Calculated properties

## (0001)-oriented Ra₂Ba₂Pd₁₁Cd₂ surface [R3̄m]
r²SCAN results
electron work function: 1.70 eV

## CsTi2S4 [R-3m], (0001) surface
PBE results
electron work function: 0.91 eV

## BaZr2TeSe3 [I4/mmm], (001) surface
r2SCAN+rVV10 results
electron work function: 3.98 eV

## (061)-oriented LaCoSi₂ surface [Cmcm]
r²SCAN results
electron work function: 3.55 eV

## PaIr3 [Pm-3m], (110) surface
r²SCAN results
electron work function: 4.00 eV

## MAB phase Mo2AlB2 [Cmmm], (010) surface
r2SCAN+rVV10 results
electron work function: 4.28 eV

## AcThB2C2 [P2/m], (11-1) surface
r²SCAN results
electron work function: 2.36 eV

## (101)-oriented ZrHg surface [P4/mmm]
r2SCAN+rVV10 results
electron work function: 4.34 eV

## (101̄0)-oriented Pt₂B surface [P6₃/mmc]
r2SCAN+rVV10 results
electron work function: 5.49 eV

## (101̄1)-oriented ZrBe₂ surface [P6/mmm]
r²SCAN results
electron work function: 3.68 eV

## (001)-oriented AgHg surface [Pmma], alternate slab termination
r²SCAN results
electron work function: 4.39 eV

## (101̄0)-oriented CsPt surface [P6₃/mmc]
PBE results
electron work function: 1.56 eV

## (100)-oriented KLaPt₄ surface [F4̄3m]
r2SCAN+rVV10 results
electron work function: 2.59 eV

## (111)-oriented Hf₂MoPd surface [Fm3̄m]
r2SCAN+rVV10 results
electron work function: 3.92 eV

## (012)-oriented WFeP surface [Pnma]
r²SCAN results
electron work function: 4.40 eV

## ScGa [Cmcm], (111) surface
PBE results
electron work function: 4.00 eV

## antiperovskite La3InO [Pm-3m], (111) surface
r2SCAN+rVV10 results
electron work function: 3.26 eV

## (001)-oriented Rh₂TlP₂ surface [I4/mmm]
r2SCAN+rVV10 results
electron work function: 3.44 eV

## (103̄)-oriented Zr₄Te₃ surface [C2/m]
r2SCAN+rVV10 results
electron work function: 3.70 eV

## (211)-oriented Y₂NiPt surface [Fm3̄m], spin polarisation off
r²SCAN results
electron work function: 3.09 eV

## (001)-oriented ThHfSi surface [I4/mmm]
r²SCAN results
electron work function: 2.73 eV

## LaAuSi [P63/mmc], (0001) surface
PBE results
electron work function: 1.95 eV

## (101)-oriented K₃Au₅In surface [Imma]
r2SCAN+rVV10 results
electron work function: 2.68 eV

## (011)-oriented Ca₂YMg₄Ge₄ surface [Immm]
r²SCAN results
electron work function: 2.23 eV

## (110)-oriented chromium disilicide surface [I4/mmm], spin polarisation off
PBE results
electron work function: 4.21 eV
experimental value: CrSi2 (P6222): work function 3.9 eV (approximate mid-value of reported values)

## (010)-oriented CaGa₄ surface [C2/m]
r²SCAN results
electron work function: 3.91 eV

## (110)-oriented CsRbPtGe surface [P2₁/m]
r2SCAN+rVV10 results
electron work function: 1.64 eV

## AcRuSi [P4/nmm], (001) surface
r²SCAN results
electron work function: 2.33 eV

## CaRuSi [P4/nmm], (001) surface
PBE results
electron work function: 2.44 eV

## (101̄0)-oriented SrRh surface [P6₃/mmc]
r²SCAN results
electron work function: 2.10 eV

## (0001)-oriented BaAu₂ surface [P6/mmm]
PBE results
electron work function: 1.88 eV

## K2Zr11NbTe8 [Cmmm], (001) surface
r²SCAN results
electron work function: 0.94 eV